First-principles data

a-Si3N4 with 4.3 NH2/nm² and 4.3 NH/nm², reaction [C4H10O3Si]H* + HfCl4 → [C4H10O3Si]HfCl3* + HCl at a full inhibitor layer of butyltrihydroxysilane (bound by Si(nBu)(OH)3 + NH2* → SiC4H11O3* + NH3; 3.4 per nm²), less one molecule per cell,, 1.16 nm² cell, gas at 10 Pa by transition-state theory on HSE06-D3(BJ)//r2SCAN+rVV10 (remark: not checked against measurements; its edge-sharing tetrahedra may be unusually reactive; no saddle was found; one patch of a glass that a learned potential made; the products lie above the transition state; the reference layer relaxed to a lower form; the slab has a lower form; with estimated vibrations) → log10 of the fraction of impinging molecules that react at 250 °C 0.0